Computed values

With optB88-vdW//rev-vdW-DF2, we obtain for the reaction Mo((CH3)3CN)2(N(CH3)2)2* → Mo((CH3)3CN)2(N(CH3)2)* + N(CH3)2* on Mo/Si-terminated tetragonal MoSi2(110) (remark: this method puts whole depositions too far uphill) a reaction energy (each species adsorbed separately) of -0.99 eV. With rev-vdW-DF2, we obtain for the reaction MeCpH* → (MeCp)* + H* on Si-terminated ZrSi2(021) (axes c < a < b) (MeCpH: 1-methylcyclopentadiene) (remark: not checked against measurements) a reaction energy (each species adsorbed separately) of -0.14 eV. With r²SCAN+rVV10//rev-vdW-DF2, we obtain for the loss of one H atom from adsorbed CH3OH to the Ru(0001) surface, leaving CH2OH* and H*, at a chlorine precoverage of 5.9 atoms per nm² (1.02 nm² cell) (remark: not checked against measurements) a reaction energy (each species adsorbed separately) of 0.23 eV. Calculations on the reaction O-Pd(acac)* + N2H4 → O-Pd(NHNH2)* + Hacac (co-reactant's ligand exchange; following O-H* + Pd(acac)2 → O-Pd(acac)* + Hacac; the grafted Pd is bonded to one O and one OH of the surface) on OH-terminated α-cristobalite SiO2(101) with 4.9 OH nm⁻² as single silanols (1.63 nm² cell) with RPBE//r²SCAN+rVV10 (remark: not checked against measurements) yield a reaction energy (from the separated reactants to the separated products) of 0.12 eV, a reaction energy (from the separated reactants to the separated products, at the best site found) of -0.13 eV, a reaction energy (from the separated reactants to the adsorbed products, before desorption) of 0.39 eV and a desorption energy of the gaseous product of -0.27 eV. With rev-vdW-DF2, we obtain for the elementary step CHC(O)CC(O)O* + O* → CC(O)CC(O)O* + OH* on Ir(100) (remark: not checked against measurements) a reaction energy (each species adsorbed separately) of 0.22 eV. Calculations on the reaction Si-CH3 + H2S → Si-SH + CH4 of one molecule with one Si-CH3 bond in amorphous Si40C44H60 (SiC:H, [H] = 42 at.%) (at one 1.85 Å bond picked for a low transition state, with the attacked Si bonded to 4 C, and the leaving C to 3 H and 1 Si at angles of 105°, 111° and 116° to the bond) with PBE0-D3(BJ) on r²SCAN+rVV10 geometries (remark: the same calculation in r2SCAN+rVV10 missed its lab check on reaction energies; the glass is a bond-switching model) yield a reaction energy (from the free gas and the empty glass, with the by-product removed to the gas, negative if favourable) of -0.79 eV. With r²SCAN+rVV10, we obtain for the ligand transfer F* + HI → I* + HF, which hands I to a top La atom (originally bonded to 9 F) on (0001) LaF3 (1.33 nm² cell) (remark: not checked against measurements; other bonds change too) a reaction energy (from the most strongly bound state found to the separated products) of 0.67 eV. With optB88-vdW//rev-vdW-DF2, we obtain for CH3OH* → CH2OH* + H* on Hf/N-terminated HfN(100) (remark: not checked against measurements) a reaction energy (each species adsorbed separately) of -0.37 eV. With RPBE//rev-vdW-DF2, we obtain for the reaction I2* → 2 I* on Al-terminated D023-ZrAl3(110) (remark: not checked against measurements) a reaction energy (each species adsorbed separately) of -2.28 eV. Calculations on CH3CH2CHC* → CH3CHCHC* + H* on the Si/Ti-terminated C54-TiSi2(131) surface (lattice parameters a < b < c) with r²SCAN+rVV10//rev-vdW-DF2 (remark: not checked against measurements) yield a reaction energy (each species adsorbed separately) of 0.09 eV. With rev-vdW-DF2, we obtain for SiCl3N(C(CH3)(NCH3))(CH3)* → SiCl2N(C(CH3)(NCH3))(CH3)* + Cl* on the Co/Si-terminated CoSi2(110) surface (remark: not checked against measurements; a lower, chelated state may have been missed) a reaction energy (each species adsorbed separately) of -1.54 eV. Calculations on the etch step ClF3(g) → ClF2 (on 3 La) + F (on 3 La), with the surface's La-O, La-O, La-O and O-O formed, and La-O parted (ClF3 breaking its Cl-F bond) on bare hexagonal La2O3(0001) (1.20 nm² cell) with RPBE//r²SCAN+rVV10 (remark: not checked against measurements; other bonds change too) yield a reaction energy (from the separated reactants to the product) of -3.10 eV. With r²SCAN+rVV10, we obtain for the reaction SiCl4(g) + H* → SiCl3* + HCl(g) (exchange with a surface group; the two bonds swap partners) at a surface Sn atom next to Ge on H-terminated Ge(001)-(2×1) (2.56 nm² cell) (remark: not checked against measurements) a reaction energy (from the separated reactants to the separated products) of 0.28 eV. Calculations on the etch step (*Ge)GeF3 → *GeF + GeF2(g) (GeF2 leaving; once the site has reacted with 2 F2) on F-terminated Si0.5Ge0.5(100)-(2×1) surface with one F per dimer atom (1.22 nm² cell) with r²SCAN+rVV10 (remark: not checked against measurements; one random arrangement of the alloy; other bonds change too) yield a reaction energy (to the adsorbed products, before desorption) of 0.83 eV. With RPBE//r²SCAN+rVV10, we obtain for the etch step (*N)2SiF2 + HF(g) → (*N)SiF3 + *NH (HF breaking the Si-N back bond, with a neighbouring group of the surface as the proton's relay; once the site has reacted with 1 HF) on amorphous Si3N4 with 4.3 NH2 and 4.3 NH per nm² (at the Si that starts bonded to F at 1.59, F at 1.60, N at 1.72 and N at 1.73 Å, whose 1.73 Å bond breaks, 1.16 nm² cell) (remark: not checked against measurements; its edge-sharing tetrahedra may be unusually reactive; one patch of a glass that a learned potential made; one site of one small amorphous model; the surface is metastable, as it has a lower form) a reaction energy (from the separated reactants to the product) of -1.12 eV. Calculations on the step from cyclo[C(O)CH2CH2CHCHCH2CH2CH]* and O* (initial state) to cyclo[C(O)CH2CH2CCHCH2CH2CH]* and OH* (final state) on the Pt(111) facet with optB88-vdW//rev-vdW-DF2 (remark: not checked against measurements) yield a reaction energy (each species adsorbed separately) of 0.06 eV.